Calculated properties

Rb2Ba2Te3 (I213) by r2SCAN+rVV10 → ε(0) 10.9
Ba2CuO2Cl (R3m) by r2SCAN+rVV10 → ε(0) 8.3